Computed values

According to GGA-PBEsol, hexagonal EuPdAs (P63/mmc) has an energy to lift an f electron into the empty bands, in the Hubbard-I limit of 0.3 eV.

According to r2SCAN+rVV10, monoclinic AlRuO4 (C2/m) has a calculated least direct gap of 0.28 eV.

According to r²SCAN, tetragonal Li2NdSb2 (P4/nmm) (remark: 4f moments left out) has a net moment of 0.00 μB per atom.

At the r²SCAN level, monoclinic CsCr3As3 (P21/m) shows a calculated band gap of 0.00 eV.

In the lab, RuGa2 (Fddd) shows a band gap of 0.42 eV. At the GGA-PBE level, hexagonal RuGa2 (P6222) shows a calculated band gap of 0.00 eV.

At the r2SCAN+rVV10 level, monoclinic Mg5Al2Po3Se5 (Cm) shows a net moment of 0.00 μB per atom.

According to r2SCAN+rVV10, Y2CBr2 (P3m1) has a density of 4.91 g/cm³, an energy above competing phases of 19 meV/atom and a cohesive energy of 5.41 eV/atom.

According to r2SCAN+rVV10, monoclinic GeTeSe (Cc) has a net moment of 0.00 μB per atom.

According to r2SCAN+U, rhombohedral Cu3FeF6 (R-3) has a largest atomic moment of 4.07 μB, a magnetisation of 0.00 T and a lead of parallel spins over the best other order of -3 meV per magnetic atom.

According to r2SCAN+rVV10, rhombohedral cesium dichloroiodate (R-3m) has a net moment of 0.00 μB per atom.

According to r²SCAN, NaLiCr2F6 (Pc) has a largest atomic moment of 3.09 μB, a magnetisation of 0.00 T and a lead of parallel spins over the best other order of -0.7 meV per magnetic atom.

At the r2SCAN+rVV10 level, orthorhombic plumbic oxide (Pnma) shows a shear modulus of 35 GPa and a Young's modulus of 86 GPa.

Measurements on Lu2O3 (Ia-3) find a formation enthalpy of -452.8 kcal/mol (298 K, combustion calorimetry). At the HSE level, orthorhombic lutetium sesquioxide (Pnma) shows an energy of formation of -3.56 eV per atom.

At the r²SCAN level, HgAl2Se4 (I-42m) shows an energy of formation of -0.81 eV per atom.

At the r2SCANh level, cubic LiCaBi (F-43m) shows a calculated band gap of 2.18 eV.

At the r²SCAN level, monoclinic Zr2NiSi2 (C2/m) shows a density of 6.17 g/cm³, an energy above competing phases of -4 meV/atom, a cohesive energy of 6.04 eV/atom and a states at Fermi level of 0.63 per eV per atom.

According to r²SCAN, orthorhombic WMoTe4 (Pmn21) has an energy of formation of -0.21 eV per atom.

According to r²SCAN, monoclinic Li3Ni2RuO6 (C2/m) (remark: the magnetic order is undecided) has a net moment of 0.00 μB per atom.

At the HSE level, trigonal calcium indium sulfide (P-3m1) shows an energy of formation of -1.13 eV per atom.

According to GGA-PBE, tetragonal NbCo2Si2 (I4/mmm) has a net moment of 0.00 μB per atom.

According to r²SCAN, TmMg4Ir5 (P4/m) has an energy of formation of -0.47 eV per atom.

At the r2SCAN+rVV10 level, orthorhombic antimonous chloride (Pnma) shows a net moment of 0.00 μB per atom.

According to r2SCAN+rVV10, cubic ThSbI (F-43m) has a bulk modulus of 56 GPa.

According to r²SCAN, orthorhombic Pt3As2P4 (Pbca) has a net moment of 0.00 μB per atom.